Calculated properties

| compound | system | functional | remark | ¹¹⁵In quadrupolar coupling constant C_Q [MHz] |
|---|---|---|---|---|
| non-crystalline In–Ga–Zn oxide with [In]:[Ga]:[Zn] = 5:1:3 | In atom (bonded to 5 O at 2.08 to 2.24 Å) (the higher in coupling of 2 such), quenched structure 2, no defects | LAK on r²SCAN geometries | such values missed their lab check, which had only other elements; a learned potential made the glass | -184 |